Q: What does DFT-r2SCAN give for ScFeRu<sub>2</sub>B<sub>2</sub> (P-6m2, No. 187)?
A: The enthalpy of formation is 0.05 eV atom⁻¹.

Q: What does DFT-r2SCAN give for WGa<sub>9</sub> (Cm, No. 8)?
A: The mean atomic volume is 19.5 Å^3/atom.

Task: estimate the DFT-HSE06 result for Fe<sub>2</sub>O<sub>3</sub> (Cmc2<sub>1</sub>, No. 36).
Answer: maximum local moment m<sub>max</sub> 3.66 Bohr magnetons, saturation magnetic polarisation J<sub>s</sub> 0.00 T and energy by which FM order is favored over the best competing order -332 meV per magnetic atom
Measurements on Fe2O3 (α, R-3c) find an ordered moment of 4.9 μB (for Fe, 4.2 K). Measurements on Fe2O3 (γ) find a saturation magnetisation of 0.52 T (298 K).

Q: What does PBEsol+DMFT at 600 K with a fixed double counting, paramagnetic give for YCr2SiC (Cmcm) (double counting: fixed, bands: pbesol, kelvin: 600)?
A: The DMFT-calculated electronic gap of the paramagnet is 0.0 eV, the DMFT mass renormalization is 1.60, the Sommerfeld constant per formula unit calculated within DMFT is 17.6 mJ/(mol K²), the largest long-lived local moment of the paramagnet along a single axis from dynamical mean-field theory is 0.70 Bohr magnetons and the max. local √⟨m_z²⟩ (DMFT) is 2.12 Bohr magnetons.